Calculated properties

Crystal & System & Method & Remark & C_Q(²H) [MHz] & EFG tensor asymmetry \\
\hline
InGaZnO$_{4}$ (amorphous, low density, 4.75 g/cm³) & H atom (neighbours In at 1.82 Å (which has 4 O), In at 2.11 Å (5 O); nearest O at 2.71 and 2.85 Å) at an O vacancy holding one H (charge +1; as H on metal; the missing O was bonded to 2 In and 1 Zn; nearest metals In at 1.7 Å, In at 2.4 Å, Ga at 3.1 Å, Zn at 3.3 Å and In at 3.6 Å) & r2SCAN meta-GGA & such values missed their lab check, which had only other elements; a learned potential made the glass & 0.038 & 0.63 \\